Computed values

With EAM (force field), we obtain for rhombohedral AgAl3(0 1 0) surface (R-3m) (d_slab = 7.2 Å) a surface energy per unit area of 1.08 J/m².

Calculations on monoclinic Bi2InSbTe6 (Cm) with PBE+D3(BJ) yield an average interlayer distance d of 9.975 Å.

With MACE-MPA-0 (machine-learned potential), we obtain for monoclinic Ga4Al2P3Sb3 (Cm) a ΔEf of -0.28 eV/atom.

Calculations on monoclinic CoNi2PdGe2Si2 (Pm) with LAK yield a near-Fermi-level density of states (DOS, window half-width ≈ 0.4 eV) of 0.293 states/eV per atom.

With PBEsol, we obtain for rutile RuO2(0 0 1) surface (d_slab = 4.6 Å) a near-Fermi-level density of states (DOS, window half-width ≈ 0.2 eV) of 0.673 states/eV per atom.

With r2SCAN, we obtain for Cd(Ga) (6-fold site) in trigonal Pt2Ga3 (P-3m1) (x_Cd = 5.56%) a cell parameter a of 4.265 Å, a length of lattice vector c of 5.255 Å, an average of the 6 shortest interatomic distances from the doping site of 2.733 Å and a relative variation of the volume per atom of 1.127 %.

With PBEsol, we obtain for rhombohedral In2AlGaO6 (R3) (remark: doubtful) a mh* (harmonic average over directions) of 1.911 m₀.

With rigid-ion Morse (force field), we obtain for trigonal BaSr2ZrTi2O9 (P-3m1) a bulk elastic modulus of 169 GPa.

Calculations on the (101) surface of ZnGa2S4 (I-42m) (13.9 Å film) with PBE+D3(BJ) (remark: doubtful: it includes the strain energy of another functional's geometry) yield a surface energy per unit area of 0.85 J/m².

Calculations on cubic Mg2AuCd (Fm-3m) with MACE-MPA-0 (machine-learned potential) yield a softest optical mode frequency at q = 0 (negative if unstable) of 59.93 cm⁻¹.

Calculations on the (11-20) surface of InBP2 (R3m) (5.4 Å film) with r2SCAN yield an average nearest-neighbor distance of 2.075 Å, an extent of the slab's atomic coordinates along the surface normal of 4.343 Å and a shortest interatomic distance of 1.903 Å.

With PBE, we obtain for Cu substituting for Pb (site 3 of 3) in Pb6S5Se (P-3m1) (5.56% Cu) a cell parameter a of 4.231 Å, a length of lattice vector c of 21.10 Å, an average of the 6 shortest interatomic distances from the doping site of 2.789 Å and a relative variation of the volume per atom of -1.113 %.